Computed values

formula; space group; system; method; remark; ΔE_sub [eV]
ordered Cd0.5Zn0.5O; Cmmm, no. 65; point defect In_{Cd}, 1 out of 8; GAM; doubtful: it includes the strain energy of another functional's geometry; -0.7